Computed values

Crystal & Space group & Functional & Remark & Enthalpy of formation [eV atom⁻¹] \\
\hline
As₂Cs₂P & Fmmm & PET-OMat-S (machine-learned potential) & - & -0.45 \\
NbTaW₂ & Fm3̄m & DFT-HSE06 & doubtful: it includes the strain energy of another functional's geometry & -0.06 \\
Nb3V3Fe2 & Fmmm & MACE-MPA-0 (machine-learned potential) & - & 0.00 \\
Cu₆TaTe₈V & P4̄m2 & DFT-r2SCAN & - & -0.32 \\